r2SCAN+rVV10 predicts that the ZnMgS2(110) surface (I-42d) has a surface energy of 0.72 J/m^2.